Calculated properties

At the harmonic transition-state theory on rev-vdW-DF2 level, RuO₄(ads) → RuO₃(ads) + O(ads) on Ru(0001) at a Si precoverage of 11.8 nm⁻² (1.02 nm² cell) (remark: this method missed its lab check on clean surfaces' barriers; the layer has a lower arrangement that the search missed; the barrier may be too high, as the path starts above the reactants' lowest state; the saddle has no imaginary mode on a rigid slab; the surface itself rearranges; the layer rearranges into a lower form than its reference; may be too fast, as any rise to the separated fragments isn't counted) shows a log10 of the reactive sticking probability at 300 °C of 0.0.

At the harmonic transition-state theory on optB88-vdW//rev-vdW-DF2 level, the reaction Mo(PhEt)2* → Mo(cyclo[C(CHCH3)CHCHCHCHCH])(PhEt)* + H* on Mo(110) precovered with 4.6 H per nm² (1.75 nm² cell, PhEt: ethylbenzene) (remark: the same calculation in rev-vdW-DF2 missed its lab check on clean surfaces' barriers; any barrier to entering the layer is left out; may be too fast, as any rise to the separated fragments isn't counted) shows a log10 of the probability of reaction per impinging gas molecule at 300 °C, provided the layer does not block it of 0.0.